Computed values

Q: What does HISS give for TaTi5O12 [C2/m, No. 12] (remark: doubtful: the cell isn't fully relaxed)?
A: The mean density of states in a window of roughly ±0.4 eV centred on EF is 0.195 states/eV per atom.